DFT results

compound & system & method & result \\
\hline
boron monoselenide & two-dimensional crystal, parallel bilayer, Se-on-Se stacking & DFT-LDA & calculated min. direct gap 2.986 eV \\
GaAlSeS & sheet, two layers, parallel, Se over S & HSE06+D3 & calculated min. direct gap 2.941 eV; binding energy per unit area between the two layers 0.138 J m⁻² \\